Crystal & Case & Functional & Remark & Fermi-referenced Mo 3d5/2 XPS binding energy calibrated to a single measured peak [eV] & Binding energy offset of the molybdenum 3d5/2 photoemission peak from the substrate's own peak [eV] \\
\hline
adsorbate-free Mo (110) facet & surface Mo atom (bonded to 10 Mo, and to N of the adsorbate; 0.1 Å above the adsorbate-free surface's top heavy atom; one of 2 alike) beside the adsorbed product of the step SiMe3* → SiMe2* + Me* (earlier: SiMe3(NMe2) dissociates at its bond to NMe2), surface coverage 0.89 nm⁻² & PBEsol ΔSCF on r²SCAN+rVV10 geometries & its lab check passed, but had no case like this; the product may have lower forms & 227.76 & -0.14 \\